[DFT (r2SCAN)] wurtzite GaN in P63mc, Sn on Ga's site next to interstitial F, charge +1, C1 symmetry, local vibrational mode: the 2nd highest of 3, in a phonon gap: fractional contribution of the defect's fluorine atom to the kinetic energy of the mode = 0.53, fraction of the mode's kinetic energy on one N atom 2.17 Å from the defect F atom = 0.22, kinetic energy distribution (KED) fraction for one gallium atom 1.90 Å from the defect's fluorine = 0.04, squared amplitude of the normalized mass-weighted eigenvector on a N atom close to the defect = 0.03, tilt of the defect F atom's oscillation direction away from the c-axis = 7 deg
[DFT (r2SCAN)] zinc-blende InP in F-43m, S on P's site next to interstitial H, charge 0, C3v symmetry, local vibrational mode: the 4th highest of 4 found about its light atoms, in a phonon gap (remark: the structure may be metastable in r2SCAN): fractional contribution of the defect's sulfur atom to the kinetic energy of the mode = 0.64, proportion of the vibrational mode's kinetic energy carried by an In neighbour 2.58 Å away from the S of the defect (greater share of 2 such neighbours) = 0.09, fraction of the mode's kinetic energy on an In atom 2.58 Å from the defect's S (smaller fraction of 2 such atoms) = 0.09, fraction of the mode's kinetic energy on one In atom 2.59 Å from the defect S atom = 0.09, angular deviation from ⟨111⟩ of the motion of the sulfur atom in the defect = 1 deg
[DFT (r2SCAN)] ZB AsGa, O-Be pair (OAs–BeGa), charge 0, C3v symmetry, local vibrational mode: the highest of 3, 2-fold degenerate: fractional contribution of the defect's beryllium atom to the kinetic energy of the mode = 0.93, fraction of the mode's kinetic energy on an As atom 2.21 Å from the defect's Be (largest fraction among 3 such atoms) = 0.02, fraction of the mode's kinetic energy on an As atom 2.21 Å from the defect's Be (2nd largest fraction among 3 such atoms) = 0.02, KE(As)/KE(mode) for As at 2.21 Å from defect Be (3rd highest ratio of 3 such atoms) = 0.02